First-principles data

- SnTeS4 (P2/m), sheet, 4 layers: rVV10 IP 6.22 eV